Computed values

GaInBN3 (space group Amm2) by r2SCAN+rVV10+SOC (remark: doubtful: it includes the strain energy of another functional's geometry) -> heat of formation -0.1 eV atom⁻¹
Ru4Rh2CoIrAl8 (space group Cmmm) by r2SCAN (remark: doubtful: it includes the strain energy of another functional's geometry) -> heat of formation -0.9 eV atom⁻¹